Computed values

Crystal; Space group; Case; Theory; Remark; Result
Hf2BTe; R-3m; neutral Te vacancy, 28-atom cell; r2SCAN meta-GGA; -; density of states N(E) averaged over approximately E_F ± 0.4 eV 0.385 states/eV per atom
PtTe2; P-3m1; Al substituting for Pt, 1 in 9; r2SCAN-L; doubtful: it includes the strain energy of another functional's geometry; ΔE_sub -0.04 eV
Pd4InGa5; Cm, #8; -; SevenNet-l3i5 (machine-learned potential); -; "transverse elastic wave velocity in the polycrystal 1.326 km/s; θ_D from the mean sound velocity 172.6 K"
Sc4RuCu2Ga; R-3m, #166; -; PET-OMAD-S (machine-learned potential); -; "G_VRH 40.04 GPa; E_VRH 105.8 GPa; elastic stiffness constant C11 159.4 GPa; elastic stiffness constant C12 77.51 GPa; elastic stiffness constant C13 58.32 GPa; elastic stiffness constant C33 183.2 GPa"